Computed values

When BaSr3S4 in P4/mmm, no. 123 is calculated with r2SCAN, the cell volume per atom is 29 Å^3/atom.

When CsRbSbF5 in Amm2 (+1.6% biaxial strain in the (100) plane) is calculated with optB88-vdW, the cell volume per atom is 21 Å^3/atom.

We ran MACE-MPA-0+D3(BJ) (machine-learned potential) on AlYPAs in R3m, no. 160 and found that its cell volume per atom is 26 Å^3/atom.

We ran LDA on Cu2LaSi3 in P6/mmm, no. 191 and found that its cell volume per atom is 16 Å^3/atom.

When SnGeTiO6 in P312 is calculated with rigid-ion Morse (force field), the cell volume per atom is 11 Å^3/atom.

When SnY2CaC in P4/mmm, no. 123 is calculated with PET-MAD-S 1.6 (machine-learned potential), the cell volume per atom is 24 Å^3/atom.

We ran r2SCAN+D4 on ZnCdBe2Te4 in I-4, no. 82 and found that its cell volume per atom is 26 Å^3/atom.

We ran PBEsol on Ta2W3Ru4 in P-3m1 and found that its cell volume per atom is 15 Å^3/atom.

We ran LDA on Ga5P2AsSb2 in I-4m2, no. 119 and found that its cell volume per atom is 23 Å^3/atom.

We ran HISS on Rb4Sn3GeSb2Bi2 in Cm, no. 8 and found that its cell volume per atom is 38 Å^3/atom.

When CaO2 in Pna21, no. 33 (-2% biaxial strain in the (001) plane) is calculated with vdW-DF-cx, the cell volume per atom is 12 Å^3/atom.

We ran PBEsol on GaNiO3 in P63/mmc, no. 194 (-1% biaxial strain in the (11-20) plane) and found that its cell volume per atom is 10 Å^3/atom.